Task: estimate the r²SCAN result for intermetallic NiPtSn2 (P-3m1).
Answer: enthalpy of formation -0.4 eV atom⁻¹

Task: estimate the GAM result for Ga3AlAs3Sb (R3m).
Answer: enthalpy of formation -0.1 eV atom⁻¹

Q: What does r²SCAN+rVV10 give for ordered WS0.25Te1.75 (P3m1)?
A: The enthalpy of formation is -0.2 eV atom⁻¹.

Q: What does r²SCAN give for Sc6ZnHg2Al3 (Cmmm)?
A: The enthalpy of formation is -0.5 eV atom⁻¹.

Q: What does LDA give for PdGa2F6 (palladium gallium fluoride) (Fm-3m)?
A: The enthalpy of formation is -1.6 eV atom⁻¹.

Experimentally, Ta2C (P-3m1) has a formation enthalpy of -208.4 kJ/mol, or -0.71985 eV/atom (298.15 K).
Task: estimate the LAK result for anti-CdI2-type ditantalum carbide (remark: doubtful: it includes the strain energy of another functional's geometry).
Answer: enthalpy of formation -0.7 eV atom⁻¹

Q: What does TPSS give for Ba4BiTe2I (I4/mmm) (remark: doubtful: it includes the strain energy of another functional's geometry)?
A: The enthalpy of formation is -1.7 eV atom⁻¹.

Q: What does RPA@r²SCAN give for intermetallic HfTaNbIr (F-43m)?
A: The enthalpy of formation is -0.5 eV atom⁻¹.

Task: estimate the r²SCAN result for TaNb5AsBi5 (Imm2).
Answer: enthalpy of formation 0.2 eV atom⁻¹

Task: estimate the r²SCAN result for Mg5CdS2Se2Te2 (P1).
Answer: enthalpy of formation -1.3 eV atom⁻¹

Q: What does r²SCAN give for Ta2NbW3C3 (tantalum niobium tungsten carbide) (P3m1)?
A: The enthalpy of formation is -0.4 eV atom⁻¹.

Q: What does vdW-DF3-opt2 give for ordered Hg0.2Zn0.8Se0.2Te0.8 (Cm) (remark: doubtful: it includes the strain energy of another functional's geometry)?
A: The enthalpy of formation is -0.4 eV atom⁻¹.

Task: estimate the AM05 result for ordered SrPdSb0.5As0.5 (C2/m) (remark: doubtful: it includes the strain energy of another functional's geometry).
Answer: enthalpy of formation -0.9 eV atom⁻¹

Task: estimate the r²SCAN result for ordered In0.25Ga0.5Al0.25P (Amm2) (remark: doubtful: two programs disagree under PBEsol).
Answer: enthalpy of formation -0.5 eV atom⁻¹

Task: estimate the r²SCAN result for SnGe2Si6C (Cm).
Answer: enthalpy of formation 0.2 eV atom⁻¹

Task: estimate the RPA@r²SCAN result for ordered Mg0.5Cd0.5O (R3m).
Answer: enthalpy of formation -2.0 eV atom⁻¹

Q: What does GGA-PBEsol give for Ba2GaO3Br (P4/nmm)?
A: The enthalpy of formation is -2.4 eV atom⁻¹.

Task: estimate the PET-MAD-S 1.6 (machine-learned potential) result for Rb2NbF4 (rubidium niobium fluoride) (I4/mmm).
Answer: enthalpy of formation -2.5 eV atom⁻¹

Task: estimate the SG4 result for A15 V3Au.
Answer: enthalpy of formation -0.1 eV atom⁻¹

Task: estimate the GGA-PBEsol result for intermetallic Ti5Pt3 (Cmmm).
Answer: enthalpy of formation -0.7 eV atom⁻¹

Task: estimate the r²SCAN result for AgCuHgSnS4 (I-4).
Answer: enthalpy of formation -0.4 eV atom⁻¹

Task: estimate the GGA-PBEsol result for Lu3ScSe3O4 (Amm2).
Answer: enthalpy of formation -2.8 eV atom⁻¹

Q: What does HSE06 give for Fr4ZnP2 (francium zinc phosphide) (R-3m)?
A: The enthalpy of formation is -0.3 eV atom⁻¹.

Q: What does r²SCAN give for ZrMoN2 (Pmmn)?
A: The enthalpy of formation is -1.1 eV atom⁻¹.

Task: estimate the GGA-PBEsol result for AuCu4In (F-43m).
Answer: enthalpy of formation 0.0 eV atom⁻¹

Task: estimate the r²SCAN result for Ba4SrAu2O8 (barium strontium gold oxide) (I4/mmm).
Answer: enthalpy of formation -2.1 eV atom⁻¹

Task: estimate the GGA-PBEsol result for ordered Sc0.5In0.25Ga0.25N (Amm2).
Answer: enthalpy of formation -0.9 eV atom⁻¹

Q: What does r²SCAN give for intermetallic Ta3VPd4 (I4mm)?
A: The enthalpy of formation is -0.3 eV atom⁻¹.

Task: estimate the optB88-vdW result for Mg4IrCuGe2 (magnesium iridium copper germanide) (P-6m2).
Answer: enthalpy of formation -0.3 eV atom⁻¹

Task: estimate the GGA-PBEsol result for LiRbHgTe (lithium rubidium mercury telluride) (F-43m).
Answer: enthalpy of formation -0.6 eV atom⁻¹

Task: estimate the MACE-MPA-0 (machine-learned potential) result for ZrMo2N3 (zirconium molybdenum nitride) (R32) (remark: doubtful: it relaxed to a cell whose proportions differ from the given one's by over 8%).
Answer: enthalpy of formation -0.7 eV atom⁻¹

When Sc2S3 (Fddd) is measured, the formation enthalpy is -1171.5 kJ/mol (298 K).
Q: What does PET-MAD-S 1.6 (machine-learned potential) give for discandium trisulfide (Sc2S3) (Fddd)?
A: The enthalpy of formation is -2.2 eV atom⁻¹.